We ran r2SCAN on Pd6BBi2 [Fm-3m, cubic] and found that its atomic volume is 16.6 A^3/atom.
When MgGeBr4 [C2/m, monoclinic] is calculated with r2SCAN+rVV10, the atomic volume is 27.9 A^3/atom.
When Cs2RbPdF6 [I4/mmm] is calculated with r2SCAN, the atomic volume is 20.3 A^3/atom.
We ran r2SCAN on Al2Zr3Sc [Pnma, orthorhombic] and found that its atomic volume is 20.9 A^3/atom.
When Y3Ag2Zn7 [R-3m] is calculated with r2SCAN, the atomic volume is 18.4 A^3/atom.
When HgAgRbSe2 [C2/m, monoclinic] is calculated with r2SCAN+rVV10, the atomic volume is 29.3 A^3/atom.
We ran r2SCAN on Mn3Cr [P4/mmm, tetragonal] and found that its atomic volume is 14.6 A^3/atom.
We ran r2SCAN on Zn2Fe [I4_1/amd, tetragonal] and found that its atomic volume is 13.0 A^3/atom.
When Ta4AuAlC2 [P-6m2] is calculated with r2SCAN, the atomic volume is 14.6 A^3/atom.
When Zr2CoRhSb2 [Pm] is calculated with r2SCAN, the atomic volume is 19.7 A^3/atom.
We ran r2SCAN+rVV10 on Mn2K5S6 [C2/c, monoclinic] and found that its atomic volume is 29.0 A^3/atom.
When Ir2RuCo2 [C2/m, monoclinic] is calculated with r2SCAN, the atomic volume is 12.8 A^3/atom.
When Y2Co2SiC [Immm] is calculated with r2SCAN, the atomic volume is 16.5 A^3/atom.
When MoSrON2 [P1, triclinic] is calculated with r2SCAN, the atomic volume is 13.1 A^3/atom.
When TaRh5Zn4 [P4/mmm] is calculated with r2SCAN, the atomic volume is 13.9 A^3/atom.
We ran r2SCAN on Sc3Zr5 [Cmmm] and found that its atomic volume is 23.6 A^3/atom.